{"formula": "Zn₂CdBe₂S₅", "sg": "R3m", "xc": "DFT (PBEsol)", "theoretical band gap [eV]": 2.1}
{"formula": "PtMgSi", "sg": "F-43m", "xc": "hybrid DFT (HSE06)", "theoretical band gap [eV]": 0.0, "observed": "PtMgSi (phase not stated): band gap 0 eV (a metal, no gap)"}
{"formula": "disilver oxide", "sg": "Pnma", "xc": "hybrid DFT (HSE06)", "theoretical band gap [eV]": 0.0, "observed": "Ag2O (Pn-3m): band gap 1.2 eV (approximate value)"}
{"formula": "In₅AuLa", "sg": "P4/mmm", "xc": "DFT (r2SCAN)", "theoretical band gap [eV]": 0.0}
{"formula": "SnPb₃Te₄", "sg": "P4/mmm", "xc": "mBEEF", "theoretical band gap [eV]": 0.5}
{"formula": "oxalonitrile", "sg": "Pbca", "case": "at 3 GPa", "xc": "HSE06+D3", "theoretical band gap [eV]": 5.6}
{"formula": "In3Ga2As5", "sg": "Imm2", "case": "on the lattice of In3Ga2P5", "xc": "hybrid DFT (HSE06)", "theoretical band gap [eV]": 1.3}
{"formula": "RbLiWO4", "sg": "I-4", "case": "-3.6% uniaxial strain along [001], other dimensions held", "xc": "mTASK", "theoretical band gap [eV]": 6.8}
{"formula": "Ga5AlN6", "sg": "C222", "xc": "r2SCAN0", "theoretical band gap [eV]": 4.5}
{"formula": "Na2LaBiTe4", "sg": "P2/m", "xc": "DFT (PBEsol)", "theoretical band gap [eV]": 1.3}
{"formula": "NiCu₃", "sg": "Fm-3m", "case": "on the lattice of Cu3Al", "xc": "OFR2", "theoretical band gap [eV]": 0.0, "observed": "unstrained Cu0.75Ni0.25 (alloy, Fm-3m): band gap 0 eV (metallic, no gap)"}
{"formula": "TiWP2", "sg": "P-3m1", "xc": "hybrid DFT (HSE06)", "theoretical band gap [eV]": 0.0}
{"formula": "Hg₅SSeTe₃", "sg": "R3m", "case": "+2% uniaxial strain along [0001], other dimensions held", "xc": "hybrid DFT (HSE06)", "theoretical band gap [eV]": 0.0}
{"formula": "LuScGe2", "sg": "Amm2", "xc": "MS-B86bl", "theoretical band gap [eV]": 0.0}
{"formula": "GeBiO₂I", "sg": "I4mm", "xc": "DFT (PBEsol)", "theoretical band gap [eV]": 1.6}
{"formula": "zinc-blende beryllium monosulfide", "case": "at 3 GPa", "xc": "PBEsol+D3(BJ)", "theoretical band gap [eV]": 3.8, "observed": "BeS (F-43m) at ambient pressure: band gap 5.5 eV"}
{"formula": "SiGe", "sg": "P-6m2", "xc": "hybrid DFT (HSE06)", "theoretical band gap [eV]": 0.9, "observed": "Si0.5Ge0.5 (alloy, amorphous): optical gap 1.45 eV (film, hydrogenated a-Si,Ge:H, about 50 at.% Ge, glow discharge, Tauc plot)"}
{"formula": "AlIn₂YN₄", "sg": "Cmmm", "xc": "hybrid DFT (HSE06)", "theoretical band gap [eV]": 1.5}
{"formula": "NiPt₂Nb", "sg": "C2/m", "xc": "hybrid DFT (HSE06)", "theoretical band gap [eV]": 0.0}
{"formula": "BiVNbTi", "sg": "I4/mmm", "case": "-0.5% biaxial strain in the (100) plane", "xc": "DFT (PBEsol)", "theoretical band gap [eV]": 0.0}
{"formula": "L12 SnPd₃", "xc": "HSEsol", "theoretical band gap [eV]": 0.0}
{"formula": "arsenious sulfide", "sg": "C2/m", "xc": "HSE12", "theoretical band gap [eV]": 1.7, "observed": "As2S3 (amorphous, glass): band gap 2.4 eV (approximate value)"}
{"formula": "Ba2SeH2", "sg": "I4/mmm", "case": "on the lattice of Sr2SeH2", "xc": "DFT (r2SCAN)", "theoretical band gap [eV]": 2.4}
{"formula": "GaCu₃S₄", "sg": "I-42m", "xc": "MS-B86bl", "theoretical band gap [eV]": 0.0}